Computed values

| Crystal | Space group | Theory | Plasma frequency [eV] | Rms Fermi velocity [×10⁵ m/s] | Resistivity times mean free path [×10⁻¹⁶ Ω m²] | Lowest plasma frequency [eV] | Highest plasma frequency [eV] | Resistivity times mean free path along best axis [×10⁻¹⁶ Ω m²] |
|---|---|---|---|---|---|---|---|---|
| Y₈Pt₃Te₄S | #166 | r²SCAN+rVV10 | 2.06 | 2.55 | 33.0 | 1.76 | 2.57 | 23.0 |
| Ba₂ZrO₃ | #71 | DFT-r2SCAN | 1.07 | 2.66 | 149 | 0.21 | 1.64 | 72.6 |
| Ba₃SrAu | #8 | DFT-r2SCAN | 1.21 | 2.02 | 75.0 | 0.91 | 1.37 | 62.8 |
| LaMg₂Ga₆ | #191 | DFT-r2SCAN | 3.77 | 5.70 | 20.6 | 2.86 | 5.12 | 11.4 |